Na₄Fe₃ZnAs₄ in Pmm2, uniaxial strain ε = -0.5% along [100]; DFT (PBE); longest distance from Fe to its first shell of neighbours 2.881 Å; mean transverse strain 0.170 %
Fe₃Ni₄Hg in Pmmm, +1.6% biaxial strain parallel to (001); DFT (PBE); longest distance from Fe to its first shell of neighbours 2.742 Å; strain normal to the (001) plane -2.186 %
MnFe₂Pt in Pmm2, +1% biaxial strain parallel to (100); DFT (PBE); longest distance from Fe to its first shell of neighbours 3.053 Å
Fe₅Co₃PtNi in Amm2, +1% biaxial strain parallel to (001); DFT (PBEsol); longest distance from Fe to its first shell of neighbours 2.629 Å; strain normal to the (001) plane -1.573 %
KFeTe2 in C2/c, +1.5% biaxial strain in the (010) plane; DFT (PBE); longest distance from Fe to its first shell of neighbours 2.563 Å; strain normal to the (010) plane -0.991 %
FeRuCo₂Ni₂ in Pm, uniaxial strain ε = -1% along [010]; DFT (PBE); longest distance from Fe to its first shell of neighbours 2.574 Å; mean transverse strain 0.304 %
MnFe₂Ni₃ in C2/m, -0.5% biaxial strain parallel to (100); DFT (PBEsol); longest distance from Fe to its first shell of neighbours 2.527 Å; strain normal to the (100) plane 0.469 %
Bi₂RuFeO₆ in C2/m, 4.5 GPa; DFT (r2SCAN); longest distance from Fe to its first shell of neighbours 1.984 Å; change in volume -3.116 %
Fe₂CoNiB₂ in Fmm2; DFT (LDA); longest distance from Fe to its first shell of neighbours 2.636 Å
Fe₄Co₃Pt in Cmmm, uniaxial strain ε = +1% along [010]; DFT (PBEsol); longest distance from Fe to its first shell of neighbours 2.859 Å; mean transverse strain -0.344 %
orthorhombic FeSe in Cmme, -1.5% biaxial strain in the (001) plane; rVV10; longest distance from Fe to its first shell of neighbours 2.606 Å; strain normal to the (001) plane 1.327 %
FeCoB in Ima2, -2% biaxial strain parallel to (001); DFT (PBE); longest distance from Fe to its first shell of neighbours 2.711 Å; strain normal to the (001) plane 1.684 %
SrFe₂P₄O₁₄ in P1̄, +1.5% biaxial strain parallel to (001); DFT (PBEsol) (remark: not the ground state); longest distance from Fe to its first shell of neighbours 2.133 Å; strain normal to the (001) plane -1.237 %
iron metagermanate (FeGeO₃) in C2/c, +3% biaxial strain parallel to (001); DFT (PBE); longest distance from Fe to its first shell of neighbours 2.496 Å; strain normal to the (001) plane -1.143 %
FeAlF₅ in Immm, uniaxial strain ε = +2.25% along [010]; DFT (PBEsol); longest distance from Fe to its first shell of neighbours 1.929 Å; mean transverse strain -0.307 %
Fe₃CoPt₃Ni₅ in Pmm2, +3% biaxial strain parallel to (001); DFT (PBEsol); longest distance from Fe to its first shell of neighbours 2.631 Å; strain normal to the (001) plane -3.327 %